Simulation summary

With CCSD(T)//ωB97X-D3(BJ), we obtain for Cu(CO)₂ → Cu(CO) + CO (gas phase) (remark: not checked against measurements) a bond dissociation energy at 0 K of 1.19 eV. Calculations on the gas-phase dissociation ZnMe2(PH3) → ZnMe(PH3) + CH3 with ωB97M-V//ωB97X-D3(BJ) (remark: not checked against measurements) yield a bond dissociation energy at 0 K of 3.20 eV. Calculations on the gas-phase dissociation Pd(PMe3) → Pd + PMe3 with ωB97M-V//ωB97X-D3(BJ) (remark: not checked against measurements; unsure, as CCSD(T) disagrees) yield a bond dissociation energy at 0 K of 1.73 eV. Calculations on the gas-phase dissociation tBuOH → (CH3)2COH + CH3 (parent molecule: tert-butanol) with CCSD(T)//ωB97X-D3(BJ) (remark: not checked against measurements) yield a bond dissociation energy at 0 K of 3.65 eV. With CCSD(T)//ωB97X-D3(BJ), we obtain for cleavage of the InI–F bond in gas-phase InFI (remark: not checked against measurements) a bond dissociation energy at 0 K of 2.86 eV. Calculations on the gas-phase dissociation InMe(AsH3) → In(AsH3) + CH3 with ωB97M-V//ωB97X-D3(BJ) (remark: not checked against measurements) yield a bond dissociation energy at 0 K of 2.36 eV. Calculations on cleavage of the SbBr–O bond in gas-phase SbOBr with PBE0-D3(BJ)//ωB97X-D3(BJ) (remark: not checked against measurements) yield a bond dissociation energy at 0 K of 4.22 eV. Calculations on cleavage of the MoOF–Cl bond in gas-phase MoOFCl with r2SCAN-D4//ωB97X-D3(BJ) (remark: not checked against measurements) yield a bond dissociation energy at 0 K of 4.40 eV. Calculations on the gas-phase dissociation AlMe3(py) → AlMe2(py) + CH3 (py: pyridine) with PBE0-D3(BJ)//ωB97X-D3(BJ) (remark: not checked against measurements) yield a bond dissociation energy at 0 K of 2.97 eV. Calculations on the dissociation of gaseous B₂(OH)₄ into two B(OH)₂ fragments (parent molecule: tetrahydroxydiboron) with CCSD(T)//ωB97X-D3(BJ) (remark: not checked against measurements) yield a bond dissociation energy at 0 K of 4.39 eV. Calculations on the gas-phase dissociation AcOtBu → CH3C(O)OC(CH3)2 + CH3 (parent molecule: tert-butyl acetate) with ωB97M-V//ωB97X-D3(BJ) (remark: not checked against measurements) yield a bond dissociation energy at 0 K of 3.75 eV. With r2SCAN-D4//ωB97X-D3(BJ), we obtain for cleavage of the MoCl₃Br–Br bond in gas-phase MoCl₃Br₂ (remark: not checked against measurements) a bond dissociation energy at 0 K of 1.47 eV. Calculations on the gas-phase dissociation SnCl2(NHMe2) → SnCl(NHMe2) + Cl with PBE0-D3(BJ)//ωB97X-D3(BJ) (remark: not checked against measurements) yield a bond dissociation energy at 0 K of 4.14 eV. With B2GP-PLYP-D3(BJ)//ωB97X-D3(BJ), we obtain for cleavage of the CoO–Br bond in gas-phase CoOBr (remark: not checked against measurements; spin-contaminated) a bond dissociation energy at 0 K of 4.16 eV. Calculations on the loss of one Hf atom from Hf(NH₂) to give NH₂ in the gas phase with ωB97M-V//ωB97X-D3(BJ) (remark: not checked against measurements; an atom's spin-orbit lowering may be too small) yield a bond dissociation energy at 0 K of 4.40 eV. With PBE0-D3(BJ)//ωB97X-D3(BJ), we obtain for the gas-phase dissociation TiCl(OMe)2 → Ti(OMe)2 + Cl (remark: not checked against measurements) a bond dissociation energy at 0 K of 4.87 eV. With r2SCAN-D4//ωB97X-D3(BJ), we obtain for the gas-phase dissociation In(OiPr)3 → In(OiPr)2 + OiPr (remark: not checked against measurements) a bond dissociation energy at 0 K of 2.82 eV. With CCSD(T)//ωB97X-D3(BJ), we obtain for CF₃OCH₃ → CF₃O + CH₃ (gas phase) (parent molecule: methyl trifluoromethyl ether) (remark: not checked against measurements) a bond dissociation energy at 0 K of 4.12 eV. Calculations on the gas-phase dissociation TaF → Ta + F with B2GP-PLYP-D3(BJ)//ωB97X-D3(BJ) (remark: not checked against measurements; includes a large, rough spin-orbit shift; spin-contaminated; an atom's spin-orbit lowering may be too small) yield a bond dissociation energy at 0 K of 5.87 eV. Calculations on the gas-phase dissociation AlH2(OH2) → AlH(OH2) + H with ωB97M-V//ωB97X-D3(BJ) (remark: not checked against measurements; a structure keeps a stray imaginary mode) yield a bond dissociation energy at 0 K of 2.15 eV. With PBE0-D3(BJ)//ωB97X-D3(BJ), we obtain for the gas-phase dissociation CuCp(CO) → Cu(CO) + Cp (remark: not checked against measurements) a bond dissociation energy at 0 K of 3.68 eV. Calculations on SeBr(NH₂) → SeBr + NH₂ (gas phase) with PBE0-D3(BJ)//ωB97X-D3(BJ) (remark: not checked against measurements) yield a bond dissociation energy at 0 K of 2.51 eV. With ωB97M-V//ωB97X-D3(BJ), we obtain for InCl₂(NSi₂H₆) → InCl₂ + NSi₂H₆ (gas phase) (remark: not checked against measurements) a bond dissociation energy at 0 K of 3.22 eV. Calculations on AlH₃(PH₃) → AlH₃ + PH₃ (gas phase) with PBE0-D3(BJ)//ωB97X-D3(BJ) (remark: not checked against measurements) yield a bond dissociation energy at 0 K of 0.66 eV. Calculations on cleavage of the Ir(CO)₂–F bond in gas-phase IrF(CO)₂ with r2SCAN-D4//ωB97X-D3(BJ) (remark: not checked against measurements) yield a bond dissociation energy at 0 K of 4.99 eV. Calculations on the gas-phase dissociation Rh(dmae) → Rh + dmae (dmae: 2-dimethylaminoethoxo) with PBE0-D3(BJ)//ωB97X-D3(BJ) (remark: not checked against measurements; a ground state's spin is unsure; an atom's spin-orbit lowering may be too small) yield a bond dissociation energy at 0 K of 2.99 eV. Calculations on the gas-phase dissociation InFCl2 → InFCl + Cl with CCSD(T)//ωB97X-D3(BJ) (remark: not checked against measurements) yield a bond dissociation energy at 0 K of 3.65 eV. With B2GP-PLYP-D3(BJ)//ωB97X-D3(BJ), we obtain for cleavage of the TeF–F bond in gas-phase TeF₂ (remark: not checked against measurements) a bond dissociation energy at 0 K of 3.58 eV. Calculations on cleavage of the SeO₂–Br bond in gas-phase SeO₂Br with ωB97M-V//ωB97X-D3(BJ) (remark: not checked against measurements) yield a bond dissociation energy at 0 K of 0.08 eV. With PBE0-D3(BJ)//ωB97X-D3(BJ), we obtain for the gas-phase dissociation ZnEt2(NMe3) → ZnEt2 + NMe3 (remark: not checked against measurements) a bond dissociation energy at 0 K of 0.41 eV. Calculations on cleavage of the InH₂(CO)–H bond in gas-phase InH₃(CO) with ωB97M-V//ωB97X-D3(BJ) (remark: not checked against measurements) yield a bond dissociation energy at 0 K of 3.11 eV. With PBE0-D3(BJ)//ωB97X-D3(BJ), we obtain for RhF₂(OH) → RhF₂ + OH (gas phase) (remark: not checked against measurements) a bond dissociation energy at 0 K of 1.99 eV.